RbK3AuICl2 (Pm) by MACE-MPA-0 (machine-learned potential) -> formation energy from the elements -1.5 eV/atom
In2Al4As3PSb2 (C2) by r²SCAN -> formation energy from the elements -0.4 eV/atom
MgCdSi2P4 (I-4) by PBEsol+D3(BJ) -> formation energy from the elements -0.3 eV/atom
TiRhBi (F-43m) by PET-OMat-S (machine-learned potential) -> formation energy from the elements -0.5 eV/atom
Sr5Mg (P-6m2) by r²SCAN -> formation energy from the elements 0.1 eV/atom
diindium selenide (Cmcm) by optB86b-vdW (remark: doubtful: it includes the strain energy of another functional's geometry) -> formation energy from the elements -0.3 eV/atom
Cd3Mn3S2Se4 (P-3m1) by DFT-LDA (remark: not the ground state; doubtful: it includes the strain energy of another functional's geometry) -> formation energy from the elements -0.4 eV/atom
LuAlBr6 (C2) by DFT-LDA (remark: doubtful: it includes the strain energy of another functional's geometry) -> formation energy from the elements -1.8 eV/atom
BaAg2InSn (Imm2) by r2SCAN+SOC -> formation energy from the elements -0.4 eV/atom
Ca3PBr3 (Pm-3m) by HSE -> formation energy from the elements -2.0 eV/atom
ZrTa2 (Fd-3m) by DFT-LDA -> formation energy from the elements 0.1 eV/atom
BaLa2Ru (R3m) by vdW-DF-cx -> formation energy from the elements -0.1 eV/atom
lanthanum aluminum germanide (P-6m2) by MS1 -> formation energy from the elements -0.7 eV/atom
BaSrSnS4 (Ama2) by HSE -> formation energy from the elements -1.6 eV/atom
Zn2SnPbSb4 (I-4) by PBEsol+D3 (remark: doubtful: it includes the strain energy of another functional's geometry) -> formation energy from the elements 0.1 eV/atom
LiCa4Ga3N6 (Im-3m) by r²SCAN -> formation energy from the elements -0.5 eV/atom